DFT results

formula; space group; system; theory; remark; result
Ta-Nb compound Ta4Nb7; P-1, no. 2; -0.5% biaxial strain in the (001) plane; r2SCAN; -; "near-Fermi-level density of states (DOS, window half-width ≈ 0.4 eV) 1.355 states/eV per atom; total energy per atom referenced to zero strain 0.499 meV per atom; ⟨σ∥⟩ (tension positive) -0.895 GPa"
Cd4SSe3; Pmm2; -; HSE06; -; "theoretical lowest direct band-gap energy E_dir 1.562 eV; hole effective mass (harmonic mean over directions) 0.317 m_0; Voigt–Reuss–Hill shear modulus 17.07 GPa; VRH-averaged elastic modulus E 46.19 GPa; ν (Hill average) 0.353; longitudinal sound speed in the polycrystalline material 3.761 km/s"
Ce-Rh-Al compound Ce2Rh3Al; R-3m, no. 166; on the lattice of La2Rh3Al; r2SCAN; doubtful; "elastic stiffness coefficient c44 17.33 GPa; ν (Hill average) 0.303; longitudinal sound speed in the polycrystalline material 3.855 km/s; transverse sound velocity vt of the polycrystalline aggregate 2.049 km/s; Debye temperature ΘD from the average sound velocity 254.7 K"
KBiSSe; Cm, no. 8; -; HSE06; -; atomic volume 29.0 A^3/atom